compound & system & functional & remark & core-level Zr 3d5/2 binding energy (from the vacuum level of the adsorbate-free surface, calibrated to one measured line) [eV] \\
\hline
hydroxylated monoclinic ZrO2(001), with 7.5 bridging OH per nm² & surface Zr atom (bonded to 7 O, and to N of the adsorbate; 1.4 Å below the adsorbate-free surface's top heavy atom) beside the adsorbed product of the step O-H* + Ta(NMe2)5 → O-Ta(NMe2)4* + HNMe2, coverage 0.93 per nm² & HSE06 ΔSCF on r2SCAN+rVV10 geometries & its lab check passed, but had no case like this; its calibration, in a metal, may not carry over; the product may have lower forms; less sure for a transition metal in a compound & 186.70 \\
silanol-terminated SiO2 (α-cristobalite, (101) face) with 4.9 single ≡Si–OH sites per nm² & Zr atom (in C9H17N2O3Zr; bonded to 2 N and 3 C, and to O of the surface) of the adsorbed product of the step O-Zr(C5H5)(NMe2)2* + O3 → O-Zr(NMe2)2(C5H5O3)* (earlier: ZrCp(NMe2)3 binds at O-H and loses NMe2 as HNMe2), adsorbate coverage of 0.61 per nm² & r2SCAN ΔSCF on r2SCAN+rVV10 geometries & its lab check passed, but had no case like this; its calibration, in a metal, may not carry over; the product may have lower forms; less sure for a transition metal in a compound & 186.14 \\